DFT results

Crystal; Space group; Case; Functional; Remark; Result
MgHf4InC2; P-6m2, hexagonal; In-site Hg (HgIn), on 1 of 4 sublattice sites; r2SCAN+SOC; doubtful: it includes the strain energy of another functional's geometry; energy of substitution 0.35 eV
V2WCr3; Cmmm, orthorhombic; -; rMS-RPBEl; -; electronic DOS in a window of about ±0.2 eV centered on the Fermi energy 0.604 states/eV per atom
(100)-oriented Sc5SnTe5 surface; C2/m, monoclinic; 12.2 Å thick; HSE06; -; E_vac − E_F 3.76 eV
Sr2Sn; -; (001) film, about 10 Å thick; PBEsol; -; computed direct band gap 0.248 eV
Ca4Ag2InGa; R-3m; -; PBEsol; -; bulk modulus 42 GPa
La2Sb; P4/nmm; (101) surface, 12.3 Å film; HSE06; doubtful: it includes the strain energy of another functional's geometry; surface formation energy 0.96 J/m2
SrMoO4; P21/c, monoclinic; Mo-site Ta (TaMo), on 1 of 4 sublattice sites; r2SCAN; -; energy of substitution 0.31 eV
NiC2N2S2; C2/m, monoclinic; -; HSE06; -; total magnetic moment per atom 0.29 μB per atom
(11-20)-oriented LiNbO2 surface; R3m, rhombohedral; 8.7 Å thick; r2SCAN+D3(BJ); -; electron affinity 2.67 eV
(110)-oriented Ni4AgAl5 surface; P4/mmm, tetragonal; 8.1 Å thick; HSE03; -; electronic DOS in a window of about ±0.2 eV centered on the Fermi energy 0.357 states/eV per atom
Mn3Ga2Al2; C2/m; (100) surface, 4.0 Å film; LDA; doubtful: it includes the strain energy of another functional's geometry; surface formation energy 1.90 J/m2
TiNbWN3; P-6, hexagonal; neutral interstitial O (O_{i}), supercell of 36 atoms; BEEF-vdW; -; electronic DOS in a window of about ±0.4 eV centered on the Fermi energy 0.113 states/eV per atom